First-principles data

DFT-PBEsol predicts that MgZn2O3 in #156 (at a pressure of 4 GPa) has a min. optical phonon freq. at Γ (imag. as negative) of 79.55 1/cm.

PET-OMAD-S+D3(BJ) (machine-learned potential) gives TiAsCl in #156 a formation enthalpy of -0.95 eV per atom.

PET-MAD-S 1.6 (machine-learned potential) gives InGa2N2As in #156 (-2% isotropic strain within the (11-20) plane) an atomic volume of 15.9 Å3/atom.

DFT-PBEsol predicts that Hf2VRh in Cmmm has a ρ_calc of 12.44 g/cm^3 and an average nearest-neighbor distance of 2.784 Å.

rVV10 gives Ge2V2Te5 in #156 (remark: doubtful) an average DOS within approximately ±0.4 eV of the Fermi level of 0.651 states/eV per atom and an electron spin polarization in an energy window around EF of 81.88 %.

DFT-PBEsol predicts that InSc5N6 in #146 (in the InGa5N6 lattice) has an electron band mass of 1.36 m0.

DFT-PBEsol gives Fe2OSe in #166 (remark: not the ground state) a total magnetic moment per atom of 1.54 Bohr magnetons per atom.

DFT-r2SCAN gives T-phase bismuth iron oxide (remark: not the ground state) a total magnetic moment per atom of 1.00 Bohr magnetons per atom. Experiment gives BiFeO3 (perovskite) a saturation moment per atom of 0.01 μB (in a saturating field, 5 K, weak ferromagnetism of canted antiferromagnet, epitaxial film, SQUID magnetometry).

DFT-PBE predicts that YbMg2Bi2 in #164 (-2.4% isotropic strain within the (0001) plane) (remark: 4f levels left out) has an energy difference ΔE with respect to the unstrained lattice of 9.519 meV atom⁻¹ and an avg. in-plane stress (+ = tension) of -2.180 GPa.

DFT-PBE gives Pt4Sn3Si3 in P-6m2 a lattice parameter a of 4.167 Å, a lattice constant c of 12.94 Å, a ρ_calc of 10.42 g/cm^3 and an average nearest-neighbor distance of 2.619 Å.

HSE06@PBE gives Mg3Zn5O8 in #44 a calculated band gap of 3.32 eV.

DFT-PBEsol gives Sn2Sb2Se5 in #8 (+2.4% isotropic strain within the (001) plane) a lattice parameter a of 13.31 Å, a lattice parameter b of 5.950 Å, a lattice constant c of 9.335 Å, a ρ_calc of 5.698 g/cm^3, an average nearest-neighbor distance of 2.763 Å and a min. Se–1NN distance of 2.702 Å.

DFT-PBE gives Ge3Si3N8 in #44 (+3% isotropic strain within the (001) plane) a calculated smallest direct gap of 1.977 eV.

PET-MAD-S 1.6 (machine-learned potential) gives Pb3HgVP4 in P-43m a min. optical phonon freq. at Γ (imag. as negative) of 40.73 1/cm.

DFT-r2SCAN predicts that InGaTeSe in #46 has an atomic volume of 28.6 Å3/atom.

SevenNet-l3i5 (machine-learned potential) predicts that Be2ZnCl6 in #21 has an atomic volume of 28.7 Å3/atom.